Simulation summary

Task: estimate the derived from the RPA on formation and cohesion (on r²SCAN's orbitals) result for AlInSi$_{2}$S$_{6}$ in P1.
Answer: E$_{form}$(RPA) normalised by the number of S atoms -1.49 eV

Task: estimate the derived from the RPA on formation and cohesion (on r²SCAN's orbitals) result for SnS6 in P-1.
Answer: E$_{form}$(RPA) normalised by the number of S atoms -0.23 eV